crystal & symmetry & system & functional & result & experimental value \\
\hline
Zn-Ag-Sn compound ZnAg$_{2}$Sn & Fm$\bar{3}$m & - & DFT (PBEsol) & unit cell dimension a 6.634 angstrom; D$_{calc}$ 9.096 g cm⁻³; average nearest-neighbour interatomic distance 2.873 angstrom & - \\
Cd3 S2 Sn1 Te2 & P4/mmm & under an applied pressure of 2 GPa & r2SCAN meta-GGA & unit cell dimension a 4.096 angstrom; cell parameter along the c axis 11.76 angstrom; D$_{calc}$ 6.527 g cm⁻³; average nearest-neighbour interatomic distance 2.835 angstrom; shortest Cd nearest-neighbour distance 2.775 angstrom; longest Cd bond length in the first coordination shell 3.105 angstrom & - \\
Ge2 S1 Te1 & Cm & under biaxial strain of -1% in the (100) plane & DFT (PBEsol) & unit cell dimension a 7.194 angstrom; cell parameter along the b axis 3.941 angstrom; cell parameter along the c axis 6.732 angstrom; D$_{calc}$ 5.608 g cm⁻³; average nearest-neighbour interatomic distance 2.582 angstrom; shortest Ge nearest-neighbour distance 2.493 angstrom & - \\
Al1 Ga1 P1 Sb1 & P3m1 & under biaxial strain of +3% in the (0001) plane & DFT (PBEsol) & unit cell dimension a 4.205 angstrom; cell parameter along the c axis 6.682 angstrom; D$_{calc}$ 4.049 g cm⁻³; average nearest-neighbour interatomic distance 2.473 angstrom; shortest P nearest-neighbour distance 2.377 angstrom; longest P bond length in the first coordination shell 2.519 angstrom & - \\
In$_{2}$GaSb$_{3}$ (indium gallium antimonide) & P$\bar{3}$m1 & - & r2SCAN meta-GGA & unit cell dimension a 4.218 angstrom; cell parameter along the c axis 10.38 angstrom; D$_{calc}$ 6.903 g cm⁻³; average nearest-neighbour interatomic distance 2.956 angstrom & - \\
rhombohedral BaTiO$_{3}$ & R3m & - & DFT (PBEsol) & unit cell dimension a 5.658 angstrom; cell parameter along the c axis 6.956 angstrom; D$_{calc}$ 6.025 g cm⁻³; average nearest-neighbour interatomic distance 2.061 angstrom; shortest Ba nearest-neighbour distance 2.771 angstrom; longest Ba bond length in the first coordination shell 2.903 angstrom & a = 5.656, c = 6.951 Å (rhombohedral, hexagonal axes); BaTiO3 (P4mm): density 6.017 g/cm³ (theoretical (fully dense) density) \\
Ga$_{5}$AlN$_{6}$ (gallium aluminum nitride) & R3 & - & DFT (PBE) & unit cell dimension a 5.547 angstrom; cell parameter along the c axis 15.63 angstrom; D$_{calc}$ 5.495 g cm⁻³; average nearest-neighbour interatomic distance 1.941 angstrom & - \\
B3 Fe1 N4 & P$\bar{6}$m2 & under an applied pressure of 0.5 GPa & PBE+D3(BJ) & unit cell dimension a 2.689 angstrom; cell parameter along the c axis 12.77 angstrom; D$_{calc}$ 2.997 g cm⁻³; average nearest-neighbour interatomic distance 1.552 angstrom; shortest Fe nearest-neighbour distance 1.552 angstrom; longest Fe bond length in the first coordination shell 1.552 angstrom & - \\
Cr1 K1 O8 Si3 & P$\bar{1}$ & - & PBE+U & unit cell dimension a 7.449 angstrom; cell parameter along the b axis 7.628 angstrom; cell parameter along the c axis 7.789 angstrom & - \\
As1 Nb1 P3 W1 & Cm & - & DFT (PBEsol) & unit cell dimension a 8.792 angstrom; cell parameter along the b axis 3.222 angstrom; cell parameter along the c axis 7.548 angstrom; D$_{calc}$ 7.925 g cm⁻³; average nearest-neighbour interatomic distance 2.440 angstrom; lattice angle β of the conventional cell 119.4 degrees & - \\
Zr2Ti2NbN5 & C2/m & - & r2SCAN meta-GGA & unit cell dimension a 10.37 angstrom; cell parameter along the b axis 3.128 angstrom; cell parameter along the c axis 7.698 angstrom; D$_{calc}$ 6.765 g cm⁻³; average nearest-neighbour interatomic distance 2.153 angstrom; lattice angle β of the conventional cell 119.8 degrees & - \\
Nb-W compound Nb$_{2}$W$_{5}$ & C2/m & +1% [100] uniaxial strain & DFT (PBEsol) & unit cell dimension a 9.636 angstrom; cell parameter along the b axis 4.483 angstrom; cell parameter along the c axis 5.264 angstrom; D$_{calc}$ 16.23 g cm⁻³; average nearest-neighbour interatomic distance 2.741 angstrom; shortest Nb nearest-neighbour distance 2.744 angstrom & - \\
PdNiGe & P4/nmm & +1.5% biaxial strain in the (001) plane & DFT (PBEsol) & unit cell dimension a 3.640 angstrom; cell parameter along the c axis 6.132 angstrom; D$_{calc}$ 9.719 g cm⁻³; average nearest-neighbour interatomic distance 2.386 angstrom; shortest Pd nearest-neighbour distance 2.437 angstrom; longest Pd bond length in the first coordination shell 3.110 angstrom & unstrained PdNiGe (PbFCl type, P4/nmm): a = 3.595, c = 6.272 Å (X-ray diffraction), density 9.74 g/cm³ (X-ray density, X-ray diffraction) \\
CrFeSi & P21/m & - & DFT (PBE) & unit cell dimension a 5.629 angstrom; cell parameter along the b axis 3.732 angstrom; cell parameter along the c axis 6.763 angstrom; lattice angle β of the conventional cell 90.10 degrees & - \\
Ba2SrCaTi4O12 & I4/mmm & -1% biaxial strain in the (110) plane & DFT-LDA & unit cell dimension a 5.486 angstrom; cell parameter along the c axis 15.36 angstrom; D$_{calc}$ 5.648 g cm⁻³; average nearest-neighbour interatomic distance 2.073 angstrom; shortest Ti nearest-neighbour distance 1.875 angstrom; longest Ti bond length in the first coordination shell 1.964 angstrom & - \\
Mo4 S4 Se3 Te1 & P3m1 & under biaxial strain of +2.25% in the (0001) plane & PBE+D3(BJ) & unit cell dimension a 3.309 angstrom; cell parameter along the c axis 24.80 angstrom; D$_{calc}$ 6.189 g cm⁻³; average nearest-neighbour interatomic distance 2.477 angstrom; shortest S nearest-neighbour distance 2.417 angstrom; longest S bond length in the first coordination shell 2.429 angstrom & - \\
Ag2HgSn & F-43m & - & DFT (PBEsol) & unit cell dimension a 6.866 angstrom; D$_{calc}$ 10.98 g cm⁻³; average nearest-neighbour interatomic distance 2.973 angstrom & - \\
As7 Ga7 In1 P1 & Cm & under biaxial strain of +2% in the (001) plane & DFT (PBE) & unit cell dimension a 28.29 angstrom; cell parameter along the b axis 4.152 angstrom; cell parameter along the c axis 6.993 angstrom; D$_{calc}$ 4.859 g cm⁻³; average nearest-neighbour interatomic distance 2.487 angstrom; shortest P nearest-neighbour distance 2.417 angstrom & - \\
HfTiNi$_{2}$Si$_{4}$ (hafnium titanium nickel silicide) & Pm & - & DFT (PBE) & unit cell dimension a 5.919 angstrom; cell parameter along the b axis 2.920 angstrom; cell parameter along the c axis 6.666 angstrom; D$_{calc}$ 6.575 g cm⁻³; average nearest-neighbour interatomic distance 2.430 angstrom; lattice angle β of the conventional cell 90.27 degrees & - \\
Pt-Cd compound PtCd & R$\bar{3}$m & - & DFT (PBEsol) & unit cell dimension a 2.920 angstrom; average Cd-site bond length (12 nearest neighbors) 2.871 angstrom & - \\
RbLiVO$_{3}$ (rubidium lithium vanadium oxide) & Cmcm & - & PBE+U & unit cell dimension a 5.470 angstrom; cell parameter along the b axis 12.88 angstrom; cell parameter along the c axis 5.420 angstrom & - \\
Co6HfZr2Si6 & C2/m & -0.8% biaxial strain in the (001) plane & r2SCAN meta-GGA & unit cell dimension a 14.10 angstrom; cell parameter along the b axis 5.209 angstrom; cell parameter along the c axis 5.485 angstrom; D$_{calc}$ 7.489 g cm⁻³; average nearest-neighbour interatomic distance 2.338 angstrom; shortest Zr nearest-neighbour distance 2.845 angstrom & - \\
C1 N2 Zr3 & C2/m & - & DFT (PBE) & unit cell dimension a 17.02 angstrom; cell parameter along the b axis 3.281 angstrom; cell parameter along the c axis 5.685 angstrom; D$_{calc}$ 6.962 g cm⁻³; average nearest-neighbour interatomic distance 2.301 angstrom & - \\
O4 Si1 Sn1 & P2 & under biaxial strain of +2% in the (001) plane & DFT (PBEsol) & unit cell dimension a 5.867 angstrom; cell parameter along the b axis 5.084 angstrom; cell parameter along the c axis 9.233 angstrom; D$_{calc}$ 3.814 g cm⁻³; average nearest-neighbour interatomic distance 1.717 angstrom; shortest O nearest-neighbour distance 1.616 angstrom & - \\
BaSrTi$_{2}$O$_{6}$ (barium strontium titanium oxide) & P4mm & - & DFT (PBEsol) & unit cell dimension a 3.929 angstrom; cell parameter along the c axis 7.945 angstrom; D$_{calc}$ 5.642 g cm⁻³; average nearest-neighbour interatomic distance 2.078 angstrom; shortest O nearest-neighbour distance 1.836 angstrom; longest O bond length in the first coordination shell 2.049 angstrom & - \\
C5 Ge1 Si4 & R3m & - & DFT (PBE) & unit cell dimension a 3.125 angstrom; cell parameter along the c axis 38.40 angstrom; D$_{calc}$ 3.758 g cm⁻³; average nearest-neighbour interatomic distance 1.904 angstrom; shortest Ge nearest-neighbour distance 1.940 angstrom; longest Ge bond length in the first coordination shell 2.002 angstrom & - \\
V$_{3}$NiC$_{3}$ (vanadium nickel carbide) & Cmcm & - & DFT (PBE) & unit cell dimension a 3.042 angstrom; cell parameter along the b axis 7.903 angstrom; cell parameter along the c axis 10.17 angstrom & - \\
TaVO5 & I4mm & at 12 GPa & DFT (PBE) & unit cell dimension a 5.082 angstrom; cell parameter along the c axis 8.594 angstrom; D$_{calc}$ 4.667 g cm⁻³; average nearest-neighbour interatomic distance 1.763 angstrom; shortest Ta nearest-neighbour distance 1.829 angstrom; longest Ta bond length in the first coordination shell 1.898 angstrom & - \\
ZnSnO$_{2}$ (zinc tin oxide) & P4mm & - & PBE+D3(BJ) & unit cell dimension a 3.888 angstrom; cell parameter along the c axis 4.439 angstrom; D$_{calc}$ 5.348 g cm⁻³; average nearest-neighbour interatomic distance 2.075 angstrom & - \\
In$_{5}$AlAs$_{6}$ (indium aluminum arsenide) & Cm & -3% [100] uniaxial strain & r2SCAN meta-GGA & unit cell dimension a 21.95 angstrom; cell parameter along the b axis 4.276 angstrom; cell parameter along the c axis 7.443 angstrom; D$_{calc}$ 5.373 g cm⁻³; average nearest-neighbour interatomic distance 2.561 angstrom; shortest In nearest-neighbour distance 2.598 angstrom & - \\
Al7 As6 P1 & Imm2 & under biaxial strain of +1% in the (001) plane & DFT (PBE) & unit cell dimension a 4.075 angstrom; cell parameter along the b axis 28.52 angstrom; cell parameter along the c axis 5.643 angstrom; D$_{calc}$ 3.390 g cm⁻³; average nearest-neighbour interatomic distance 2.464 angstrom; shortest As nearest-neighbour distance 2.483 angstrom & - \\
ZrTiN$_{2}$ (zirconium titanium nitride) & P4/mmm & under biaxial strain of -0.8% in the (001) plane & DFT (PBEsol) & unit cell dimension a 3.095 angstrom; cell parameter along the c axis 4.413 angstrom; D$_{calc}$ 6.565 g cm⁻³; average nearest-neighbour interatomic distance 2.188 angstrom; shortest Zr nearest-neighbour distance 2.188 angstrom; longest Zr bond length in the first coordination shell 2.206 angstrom & - \\